Crystal	Symmetry	System	Theory	Result
zinc phosphorus triselenide(0001) surface	R3̄	top layer 3 Se, then P, from the bulk band edges	r2SCAN+rVV10	E_vac − E_CBM 4.15 eV
Bi₄AgF₁₃	I4̄	electron self-trapping	DFT-r2SCAN	polaron self-trapping energy 1.21 eV; Ec − Et 3.61 eV; structural distortion energy ΔE_dist 2.40 eV; activation energy for hopping 0.81 eV